[r²SCAN] orthorhombic PbYCuSe2S (Cmcm, #63): formation energy = -1.2 eV per atom
[r²SCAN] orthorhombic LaTaRh2Sb2 (Pmn2_1, #31): mean Bader charge (La) = 1.46 e, mean Bader charge (Ta) = 1.47 e, mean Bader charge (Rh) = -1.11 e, mean Bader charge (Sb) = -0.35 e
[r2SCAN+U shifted to the HSE06 gap] tetragonal AcMnO4 (I4_1/amd, #141): refractive index at long wavelengths = 2.02, electronic permittivity = 4.09, refractive index at 589 nm = 2.10, birefringence at long wavelengths = 0.166, birefringence at 589 nm = 0.210, Abbe number = 15
[r²SCAN] tetragonal Ba3Co4Si16 (I4/mmm, #139): interband ε2 (3 eV) = 17, interband ε2 (5 eV) = 11
[r²SCAN] KNb3O8 (Cmcm): nearest neighbours (Nb–O) = 1.74 Å, nearest neighbours (K–O) = 2.76 Å
[r²SCAN] tetragonal MnRhPt6 (P4/mmm, #123): shear modulus = 83.8 GPa, Young's modulus = 226 GPa, Poisson ratio = 0.35, density = 18.4 g/cm³, hydrostatic bulk modulus = 244 GPa, universal anisotropy index = 0.24
[r2SCAN+U] trigonal InGaUCl6 (P-31c, #163): sizes of spin moments (with spin-orbit coupling, U) = 1.78 μB, net spin moment (with spin-orbit coupling) = 1.90 μB per formula unit
[r2SCAN+rVV10] monoclinic Cs3Sc2NpSe6 (C2/m, #12): hole mass (along b) = 2.7 m_e, hole mass (at 8° from the normal to the bc plane) = 7.5 m_e, hole mass (at 8° from c) = 24 m_e